r2SCAN+rVV10 predicts that Im-3m W(110) on Pm-3m CuAu3(110) has a work of separation W_sep of 3.94 J/m2, a shortest distance across the interface of 2.62 Å and a work function of W minus that of CuAu₃ of -0.321 eV.
r2SCAN+rVV10 gives a film of ScN(100) on AlSb(100) a work of separation W_sep of 1.18 J/m2, a shortest distance across the interface of 1.87 Å and an interface dipole of -2.00 eV.